First-principles data

When Hf$_3$GeO$_8$ (Immm) is calculated with DFT-PBEsol, the avg. distance from Hf to its 6 NNs is 2.070 Å.